- VIr$_6$Al$_5$ (Immm): r²SCAN total magnetic moment per atom 0.0 Bohr magnetons per atom
- Tl$_2$U$_3$SbO$_{12}$ (C2/m): r²SCAN+U total magnetic moment per atom 0.1 Bohr magnetons per atom
- Li$_6$Eu$_2$P$_5$ (I4/mmm): r²SCAN total magnetic moment per atom 1.0 Bohr magnetons per atom
- RbLaPuBr$_6$ (P-31c): r²SCAN+U total magnetic moment per atom 0.7 Bohr magnetons per atom
- MoMnInC (P-3m1): r²SCAN total magnetic moment per atom 0.6 Bohr magnetons per atom
- Ti$_2$VPt (P4/mmm): r²SCAN total magnetic moment per atom 0.0 Bohr magnetons per atom
- La$_3$PdSn$_2$ (Pnma): r²SCAN total magnetic moment per atom 0.2 Bohr magnetons per atom
- FeTiMoO6 (P42nm): r²SCAN+U total magnetic moment per atom 0.0 Bohr magnetons per atom
- RaYbSi4N7 (P6_3mc): r²SCAN total magnetic moment per atom 0.0 Bohr magnetons per atom
- alpha-manganese thiogallate: r²SCAN total magnetic moment per atom 0.0 Bohr magnetons per atom
- K$_2$BeMnCl$_6$ (R32): r²SCAN+U+rVV10 total magnetic moment per atom 0.5 Bohr magnetons per atom
- HfCr$_6$Ga$_6$ (Imm2): r²SCAN total magnetic moment per atom 0.0 Bohr magnetons per atom
- NbCoRuIn (F-43m): r²SCAN total magnetic moment per atom 0.0 Bohr magnetons per atom
- Mo$_3$Cr$_2$MnB$_4$ (Amm2): r²SCAN total magnetic moment per atom 0.0 Bohr magnetons per atom
- ScCoRuSn (F-43m): r²SCAN total magnetic moment per atom 0.0 Bohr magnetons per atom
- CeHPo (P-6m2): r²SCAN total magnetic moment per atom 0.0 Bohr magnetons per atom
- FeV$_3$Sb$_2$(PO$_4$)$_6$ (P1): r²SCAN+U total magnetic moment per atom 0.1 Bohr magnetons per atom
- KAgPuSe$_3$ (Cmcm): r²SCAN+rVV10 total magnetic moment per atom 0.0 Bohr magnetons per atom
- Cs$_2$Zn$_2$PuTe$_4$ (C2/m): r²SCAN+rVV10 total magnetic moment per atom 0.6 Bohr magnetons per atom
- Co$_5$Al (Cmmm): r²SCAN total magnetic moment per atom 1.4 Bohr magnetons per atom
- W6PCl17 (C2): r²SCAN+U+rVV10 total magnetic moment per atom 0.0 Bohr magnetons per atom
- Sr2MnWO6 (P2_1/c): r²SCAN+U total magnetic moment per atom 0.0 Bohr magnetons per atom
- Mg14CoFeO16 (P4/mmm): r²SCAN+U total magnetic moment per atom 0.0 Bohr magnetons per atom
- LiNiNpS$_3$ (P2$_1$/m): r²SCAN total magnetic moment per atom 0.0 Bohr magnetons per atom